Calculated properties

r2SCAN gives neutral O_{i} in Ga6N5Sb (Pm, monoclinic) (24-atom supercell, referenced to the pure elements) (remark: doubtful) a ΔEf of -1.01 eV. vdW-DF3-opt2 predicts that a SrPdIn(001) slab (Pnma, orthorhombic) (8.5 Å thin film) has a DOS near EF (about ±0.2 eV) of 0.653 states/eV per atom. PBEsol predicts that the (001) surface of Ti3Cr2N5 (Immm) (21.9 Å film) has a surface formation energy of 2.72 J/m^2. PBEsol gives NaAcPb2SeS3 (Imm2, orthorhombic) a hole effective mass (harmonic mean over directions) of 0.488 m0 and a ΔH_mix relative to NaAcPb2S4 (I-4m2) and NaAcPb2Se4 (I-4m2) of 16.41 meV atom⁻¹. HSE06 gives neutral O_{i} in Cs2LaLuS4 (P-3m1, trigonal) (32-atom supercell) a calculated maximum gap around the Fermi energy of 3.154 eV and a calculated HOMO-LUMO energy gap ΔEHL of 3.154 eV. PBEsol gives Cd_{Cu} in chalcopyrite CuGaSe2 (I-42d, tetragonal) (25% Cd-doped) a calculated HOMO-LUMO energy gap ΔEHL of 0.000 eV. HSE06 predicts that neutral V_{Bi} in a sheet of BiRhBr6 (32-atom supercell, referenced to the pure elements) has a ΔEf of 5.78 eV. LDA gives Ca2CdAg (P4/mmm, tetragonal) a DOS near EF (about ±0.4 eV) of 0.726 states/eV per atom.